r2SCAN meta-GGA gives Mg2PdF8 (C2/m) a pressure coefficient of the band gap dE_g/dP of 23.2 meV/GPa, a calculated V(dE_g/dV) of -1.82 eV, a calculated dE_g^dir/d ln V of -1.23 eV and a B of 78.4 GPa.
r2SCAN meta-GGA gives Ba2SrSi6O12N2 (P-3, No. 147) an average electron effective mass of 0.50 m_e.
r2SCAN meta-GGA gives Sc2Hf2C3 (C2/m, No. 12) an unsigned quadrupole coupling constant (QCC) of Hf of 2335 MHz and a highest Hf NQR frequency of 500 MHz.
r2SCAN+rVV10 predicts that BiRhS2 (P3m1) has a per-atom electron population of the occupied S(3p) states of 4.4 and a S 3p-band center vs. E_F (occupied states) of -4.07 eV.
r2SCAN meta-GGA gives CaTaIr (P4/nmm, No. 129) a V/N of 23 Å3/atom.
r2SCAN meta-GGA gives BaCu2Sb2 (P4/nmm, No. 129) a DOS(E_F) (with SOC) of 0.32 per eV per atom.
r2SCAN meta-GGA predicts that Sr2RhAu (P21/m, No. 11) has a shear modulus G of 20.7 GPa, an elastic modulus (E) of 53.5 GPa, a Poisson's ratio of 0.29, a density of 7.20 g cm⁻³, a B of 42.9 GPa and a universal anisotropy index A^U of 0.31.
r2SCAN+rVV10 predicts that EuMg2Sb2 (P-3m1) has a Pugh's ratio B/G of 1.42, a longitudinal acoustic velocity of 4.09 km s⁻¹, a shear-wave speed c_s of 2.47 km s⁻¹, a v_m of 2.73 km s⁻¹, a Debye temp. of 264 K and a κ_min of 0.53 W m⁻¹ K⁻¹.
r2SCAN meta-GGA predicts that YRh4O8 (R-3m, No. 166) has a magnetic moment per atom of 0.1 Bohr magnetons per atom.
r2SCAN meta-GGA predicts that L21 Pd2TiSn has a V/N of 17 Å3/atom.
r2SCAN meta-GGA gives ErZnTl (P63/mmc, No. 194) a spectral position of the reflectivity minimum of 510 nm and a dip reflectivity R_dip of 47 %.
r2SCAN meta-GGA predicts that Nb2RhTe4 (C2/m, No. 12) has a CIE L* of 73, a CIELAB a* of -1, a b* of -2 and a metric chroma C*_ab of 2.
r2SCAN+rVV10 gives Rb3InNp2S6 (C2/m, No. 12) a site-projected magnetic moment of In of 0.04 Bohr magnetons and a site-projected magnetic moment of Np of 3.64 Bohr magnetons.
HSE06 hybrid DFT predicts that C12H11N5O2S (Pc, No. 7) has a calculated minimum vertical gap between the valence and conduction bands of 2.55 eV and a calculated electronic band gap E_g with SOC included of 2.55 eV.
r2SCAN+rVV10 predicts that C15H8Cl5NO (P-1, No. 2) has a ⟨V_Bader⟩(C) of 9.4 Å³, a ⟨V_Bader⟩(H) of 6.6 Å³, a ⟨V_Bader⟩(O) of 13.8 Å³, a ⟨V_Bader⟩(N) of 22.5 Å³ and a ⟨V_Bader⟩(Cl) of 27.8 Å³.
r2SCAN meta-GGA predicts that GdScZn4 (P6/mmm, No. 191) has a CIE L* of 75, a CIELAB a* of 4, a b* of 5 and a metric chroma C*_ab of 7.
r2SCAN+rVV10 predicts that MnTiTe4 (C2/m, No. 12) has a site-projected magnetic moment of Mn of 3.69 Bohr magnetons and a site-projected magnetic moment of Ti of 0.21 Bohr magnetons.
r2SCAN meta-GGA gives BaWN3 (P1, No. 1) a calculated minimum direct band gap with spin-orbit coupling of 1.72 eV.
r2SCAN+rVV10 predicts that Ba2P (P-3m1, No. 164) has a bulk modulus B_0 of 14 GPa.
HSE06 hybrid DFT gives CsYS4 (P4/nbm) a calculated energy band gap of 2.0 eV.
r2SCAN+rVV10 gives C8H8INO4S (P-1) a per-atom electron population of the occupied N(2p) states of 3.9, a VBM-referenced center of mass of the occupied N 2p partial DOS of -4.72 eV, a per-atom electron population of the occupied S(3p) states of 1.6, a VBM-referenced center of mass of the occupied S 3p partial DOS of -7.17 eV, a per-atom electron population of the occupied I(5p) states of 4.9 and a VBM-referenced center of mass of the occupied I 5p partial DOS of -1.22 eV.
r2SCAN+rVV10 gives MgGe3Br8 (R-3m) an E_f of -0.8 eV atom⁻¹.
r2SCAN+rVV10 gives C13H14MnNO3 (C2) a per-atom electron population of the occupied C(2p) states of 2.7, a VBM-referenced center of mass of the occupied C 2p partial DOS of -5.19 eV, a per-atom electron population of the occupied O(2p) states of 4.5 and a VBM-referenced center of mass of the occupied O 2p partial DOS of -4.99 eV.
r2SCAN meta-GGA predicts that MnNi2AuN (P4/mmm) has a ρλ product along the least favorable axis of 35.2 ×10⁻¹⁶ Ω m².